Calculated properties

With PBEsol, we obtain for BiEr2Te (space group R-3m) (at p = 4.5 GPa) a volume strain εV of -8.174 %. With r²SCAN, we obtain for SnIrCa (space group P4/nmm) (at p = 6 GPa) a volume strain εV of -6.747 %. With r²SCAN, we obtain for Mg2SeTe (space group I-42d) (at p = 6 GPa) a volume strain εV of -10.39 %. With r²SCAN, we obtain for Sr3SSe2 (space group P-3m1) (at 0.5 GPa) a volume strain εV of -1.037 %. Calculations on ZrWS2Te2 (space group P3m1) (at 2 GPa) with r2SCAN+rVV10 yield a volume strain εV of -4.579 %. With r²SCAN, we obtain for AlScN2 (space group R3m) (at p = 4 GPa) a volume strain εV of -2.232 %. With r²SCAN, we obtain for AlGa4N5 (space group I-4m2) (at p = 4 GPa) a volume strain εV of -1.913 %. Calculations on NiCN2 (nickel carbodiimide) (space group P-6m2) (at p = 16 GPa) with PBEsol yield a volume strain εV of -11.41 %.